When an In atom (neighbours O at 2.11, 2.13, 2.14 and 2.22 Å; nearest metal Ga at 3.14 Å; 1.69 Å from the defect) with the most spin in its sphere at an O vacancy with one H 3.5 Å away (charge 0; as H on metal; the missing O was bonded to 1 In, 1 Ga and 2 Zn; the metals nearest to the vacant site are In at 1.7 Å, In at 2.2 Å, In at 2.3 Å, Zn at 2.9 Å and Ga at 3.4 Å) in a-InGaZnO (In:Ga:Zn = 4:2:3) is calculated with r²SCAN (remark: a learned potential made the glass; this form is never the stable one in HSE06), the l = 0 component of the spin population in the atom's PAW augmentation sphere is 0.074 electrons, the l = 1 projected spin population in the atom's PAW augmentation sphere is 0.075 electrons and the d-orbital spin population in the atom's PAW sphere is 0.009 electrons.
We ran HSE06 on r²SCAN geometries on an O atom (neighbours Ga at 1.81 Å (which has 4 O), Zn at 1.90 Å (4 O), Zn at 1.93 Å (4 O); 3.19 Å from the defect) at an O vacancy holding one H (charge 0; as H on metal; the missing O was bonded to 2 Ga and 1 Zn; nearest metals Ga at 1.7 Å, Ga at 2.0 Å, Zn at 2.1 Å, Zn at 2.5 Å and Zn at 3.4 Å) in a-GaZnO (Ga:Zn = 1:2) (remark: a learned potential made the glass; this form is never the stable one in HSE06) and found that its l = 0 component of the spin population in the atom's PAW augmentation sphere is 0.008 electrons and its l = 1 projected spin population in the atom's PAW augmentation sphere is 0.044 electrons.
When a Zn atom (neighbours O at 1.97, 1.97, 1.99 and 2.04 Å; nearest metal Zn at 2.93 Å; 4.66 Å from the defect) at an O vacancy with one H 2.1 Å away (charge 0; as H on metal; the missing O was bonded to 4 Zn; the metals nearest to the vacant site are Zn at 1.9 Å, Zn at 2.0 Å, Zn at 2.1 Å, Zn at 2.4 Å and Zn at 2.7 Å) in a-InZnO (In:Zn = 1:5) is calculated with HSE06 on r²SCAN geometries (remark: a learned potential made the glass; it may ionize in a larger cell; this form is never the stable one in HSE06), the l = 0 component of the spin population in the atom's PAW augmentation sphere is 0.004 electrons, the l = 1 projected spin population in the atom's PAW augmentation sphere is 0.002 electrons and the d-orbital spin population in the atom's PAW sphere is 0.000 electrons.
When an O atom (neighbours Ga at 1.82 Å (which has 3 O), Ga at 1.82 Å (4 O), Zn at 2.17 Å (4 O); 2.9 Å from the defect) at an O vacancy with one H 2.3 Å away (charge 0; as H on metal; the missing O was bonded to 3 Ga; the metals nearest to the vacant site are Ga at 1.8 Å, Ga at 2.0 Å, Ga at 2.2 Å, Ga at 3.1 Å and Zn at 3.4 Å) in a-GaZnO (Ga:Zn = 5:1) is calculated with HSE06 on r²SCAN geometries (remark: a learned potential made the glass; this form is never the stable one in HSE06), the l = 0 component of the spin population in the atom's PAW augmentation sphere is 0.004 electrons and the l = 1 projected spin population in the atom's PAW augmentation sphere is 0.054 electrons.
We ran r²SCAN on an In atom (neighbours O at 2.10, 2.21, 2.27, 2.27, 2.27 and 2.43 Å; H at 2.31 Å; nearest metal Zn at 3.01 Å; 2.31 Å from the defect) at an O vacancy with one H 4.1 Å away (charge 0; as H on metal; the missing O was bonded to 2 In and 1 Zn; the metals nearest to the vacant site are In at 1.8 Å, In at 1.9 Å, Zn at 2.2 Å, Zn at 2.5 Å and In at 3.5 Å) in reduced-density amorphous InGaZnO4 (ρ = 5.24 g cm⁻³) (remark: a learned potential made the glass; this form is never the stable one in HSE06) and found that its l = 0 component of the spin population in the atom's PAW augmentation sphere is 0.006 electrons, its l = 1 projected spin population in the atom's PAW augmentation sphere is 0.003 electrons and its d-orbital spin population in the atom's PAW sphere is 0.001 electrons.
We ran r²SCAN on a Ga atom (neighbours O at 1.79, 1.82 and 1.91 Å; nearest metal Ga at 2.91 Å; 1.79 Å from the defect) with the most spin in its sphere at an O vacancy (charge +1; the missing O was bonded to 3 Ga; nearest metals Ga at 1.6 Å, Ga at 1.8 Å, Ga at 2.1 Å, In at 3.1 Å and Ga at 3.6 Å) in a-InGaO (In:Ga = 1:2) (remark: a learned potential made the glass; it may ionize in a larger cell; this form is never the stable one in HSE06) and found that its l = 0 component of the spin population in the atom's PAW augmentation sphere is 0.041 electrons, its l = 1 projected spin population in the atom's PAW augmentation sphere is 0.051 electrons and its d-orbital spin population in the atom's PAW sphere is 0.018 electrons.
We ran HSE06 on r²SCAN geometries on an In atom (neighbours O at 2.12, 2.14, 2.18, 2.21 and 2.25 Å; nearest metal In at 3.27 Å; 4.9 Å from the defect) at an O vacancy (charge +1; the missing O was bonded to 2 In, 1 Ga and 1 Zn; nearest metals Zn at 1.9 Å, Ga at 2.0 Å, In at 2.5 Å, In at 2.7 Å and Ga at 3.2 Å) in a-InGaZnO (In:Ga:Zn = 4:1:1) (remark: a learned potential made the glass; the structure isn't a minimum in HSE06; this form is never the stable one in HSE06) and found that its l = 0 component of the spin population in the atom's PAW augmentation sphere is 0.001 electrons, its l = 1 projected spin population in the atom's PAW augmentation sphere is 0.001 electrons and its d-orbital spin population in the atom's PAW sphere is 0.000 electrons.
When a Zn atom (neighbours O at 1.93, 1.95, 1.96 and 2.04 Å; nearest metal Zn at 2.82 Å; 4.26 Å from the defect) at an O vacancy (charge +1; the missing O was bonded to 4 Zn; nearest metals Zn at 1.8 Å, Zn at 2.1 Å, Zn at 3.1 Å, Zn at 3.2 Å and In at 3.4 Å) in a-InGaZnO (In:Ga:Zn = 1:1:4) is calculated with HSE06 on r²SCAN geometries (remark: a learned potential made the glass; it may ionize in a larger cell; this form is never the stable one in HSE06), the l = 0 component of the spin population in the atom's PAW augmentation sphere is 0.002 electrons, the l = 1 projected spin population in the atom's PAW augmentation sphere is 0.001 electrons and the d-orbital spin population in the atom's PAW sphere is 0.001 electrons.
When an In atom (neighbours O at 2.13, 2.18, 2.18, 2.18, 2.19 and 2.29 Å; nearest metal In at 3.09 Å; 4.64 Å from the defect) at an O vacancy with one H 2.5 Å away (charge 0; as H on metal; the missing O was bonded to 3 In and 1 Zn; the metals nearest to the vacant site are In at 2.0 Å, In at 2.4 Å, In at 2.5 Å, In at 2.5 Å and Zn at 3.7 Å) in a-InZnO (In:Zn = 5:1) is calculated with r²SCAN (remark: a learned potential made the glass; it may ionize in a larger cell; this form is never the stable one in HSE06), the l = 0 component of the spin population in the atom's PAW augmentation sphere is 0.002 electrons, the l = 1 projected spin population in the atom's PAW augmentation sphere is 0.000 electrons and the d-orbital spin population in the atom's PAW sphere is 0.001 electrons.
When a Ga atom (neighbours O at 1.86, 1.87, 1.90, 2.00 and 2.00 Å; nearest metal Zn at 3.09 Å; 4.56 Å from the defect) at an O vacancy holding one H (charge 0; as H on metal; the missing O was bonded to 2 Ga; nearest metals Ga at 1.7 Å, Ga at 2.1 Å, Ga at 2.7 Å, Zn at 2.8 Å and Zn at 3.1 Å) in amorphous In-Ga-Zn oxide (In:Ga:Zn = 1:4:1) is calculated with LAK on r²SCAN geometries (remark: a learned potential made the glass; it may ionize in a larger cell; this form is never the stable one in HSE06), the l = 0 component of the spin population in the atom's PAW augmentation sphere is 0.002 electrons, the l = 1 projected spin population in the atom's PAW augmentation sphere is 0.001 electrons and the d-orbital spin population in the atom's PAW sphere is 0.000 electrons.
When an In atom (neighbours O at 2.05, 2.10, 2.12, 2.14 and 2.19 Å; nearest metal Ga at 3.09 Å; 3.77 Å from the defect) at an O vacancy holding one H (charge 0; as H on metal; the missing O was bonded to 1 In, 1 Ga and 2 Zn; nearest metals Zn at 1.9 Å, Ga at 1.9 Å, Zn at 2.4 Å, In at 2.4 Å and Ga at 2.6 Å) in a-InGaZnO (In:Ga:Zn = 3:2:1) is calculated with HSE06 on r²SCAN geometries (remark: a learned potential made the glass; this form is never the stable one in HSE06), the l = 0 component of the spin population in the atom's PAW augmentation sphere is 0.001 electrons, the l = 1 projected spin population in the atom's PAW augmentation sphere is 0.001 electrons and the d-orbital spin population in the atom's PAW sphere is 0.001 electrons.
We ran r²SCAN on an O atom (neighbours Ga at 1.82 Å (which has 4 O), Ga at 1.88 Å (3 O), Ga at 1.90 Å (5 O); 2.89 Å from the defect) at an O vacancy with one H 2.3 Å away (charge 0; as H on metal; the missing O was bonded to 2 Ga and 1 Zn; the metals nearest to the vacant site are Ga at 1.6 Å, Zn at 2.6 Å, Ga at 2.9 Å, Zn at 3.4 Å and Ga at 3.4 Å) in a-InGaZnO (In:Ga:Zn = 2:3:1) (remark: a learned potential made the glass; this form is never the stable one in HSE06) and found that its l = 0 component of the spin population in the atom's PAW augmentation sphere is 0.007 electrons and its l = 1 projected spin population in the atom's PAW augmentation sphere is 0.051 electrons.
We ran r²SCAN on a Zn atom (neighbours O at 1.94, 1.97, 1.97 and 2.34 Å; nearest metal Ga at 2.98 Å; 3.84 Å from the defect) at an O vacancy (charge +1; the missing O was bonded to 2 Ga and 1 Zn; nearest metals Ga at 1.7 Å, Zn at 2.3 Å, Ga at 3.1 Å, Ga at 3.3 Å and Ga at 3.4 Å) in a-GaZnO (Ga:Zn = 2:1) (remark: a learned potential made the glass; it may ionize in a larger cell; this form is never the stable one in HSE06) and found that its l = 0 component of the spin population in the atom's PAW augmentation sphere is 0.005 electrons, its l = 1 projected spin population in the atom's PAW augmentation sphere is 0.002 electrons and its d-orbital spin population in the atom's PAW sphere is 0.002 electrons.
We ran r²SCAN on a Ga atom (neighbours O at 1.86, 1.86 and 1.89 Å; H at 1.69 Å; nearest metal Zn at 2.82 Å; 1.69 Å from the defect) at an O vacancy holding one H (charge 0; as H on metal; the missing O was bonded to 1 Ga and 2 Zn; nearest metals Ga at 1.7 Å, Zn at 2.0 Å, Zn at 2.1 Å, Ga at 2.9 Å and Zn at 3.3 Å) in amorphous Ga-Zn oxide (Ga:Zn = 1:1) (remark: a learned potential made the glass; it may ionize in a larger cell; this form is never the stable one in HSE06) and found that its l = 0 component of the spin population in the atom's PAW augmentation sphere is 0.004 electrons, its l = 1 projected spin population in the atom's PAW augmentation sphere is 0.012 electrons and its d-orbital spin population in the atom's PAW sphere is 0.011 electrons.
When an O atom (neighbours Zn at 1.99 Å (which has 4 O), Zn at 2.02 Å (4 O), In at 2.11 Å (3 O), In at 2.19 Å (6 O); 3.36 Å from the defect) at an O vacancy holding one H (charge 0; as H on metal; the missing O was bonded to 2 In and 2 Zn; nearest metals In at 1.7 Å, In at 2.1 Å, Zn at 2.5 Å, Zn at 2.7 Å and Zn at 2.9 Å) in a-InGaZnO (In:Ga:Zn = 5:1:6) is calculated with LAK on r²SCAN geometries (remark: a learned potential made the glass; it may ionize in a larger cell; this form is never the stable one in HSE06), the l = 0 component of the spin population in the atom's PAW augmentation sphere is 0.005 electrons and the l = 1 projected spin population in the atom's PAW augmentation sphere is 0.059 electrons.